* Hf₆Zr₂C₄N (C2/m): hybrid DFT (HSE06) formation energy referenced to the R3̄m phases of Hf₈C₄N and Zr₈C₄N -1.577 meV/atom